Q: What does PBEsol give for corundum-type Ti2O3 in R-3c (-1.5% uniaxial strain along [1-100])?
A: The density of states within about 0.2 eV of the Fermi energy is 0.574 states/eV per atom, the E_strained − E_unstrained is 1.795 meV atom⁻¹ and the uniaxial stress (tension positive) is -3.440 GPa.

Q: What does WC give for Co2CrGe in P4/mmm, No. 123?
A: The density of states within about 0.2 eV of the Fermi energy is 0.495 states/eV per atom, the Fermi velocity averaged over the Fermi surface is 2.462 10⁵ m/s, the spin polarisation in the vicinity of the Fermi level is 91.94 % and the largest atomic spin magnetic moment is 1.971 Bohr magnetons.